Within r2SCAN+rVV10, a single Pt adatom on TiN(111), with a full layer of NH in the places of the next N (remark: a lower site may have been missed; an idealized termination) is found to have a distance to the nearest H atom (at the easiest hop's saddle) of 1.53 Å, a height above the clean surface's outermost atom (at the easiest hop's saddle) of 1.84 Å, a Bader charge (at the easiest hop's saddle) of -0.34 e and a magnitude of its Hirshfeld spin moment (at the easiest hop's saddle) of 0.00 μB.